Simulation summary

| Crystal | Space group | Functional | Remark | Enthalpy of mixing ΔH_mix from the F4̄3m end members AlP and GaP [meV/atom] |
|---|---|---|---|---|
| cubic AlGa₃P₄ | P4̄3m, No. 215 | MACE-MPA-0+D3(BJ) (machine-learned potential) | - | 3.331 |
| tetragonal AlGaP₂ | P4̄m2, No. 115 | PBE | doubtful: it includes the strain energy of another functional's geometry | 2.269 |